DFT results

With HSE06 hybrid DFT, we obtain for the Mg3SSe2(010) surface (Cc, monoclinic) (slab thickness = 6.2 Å) a calculated smallest valence-to-conduction band gap at the same k-point of 3.795 eV.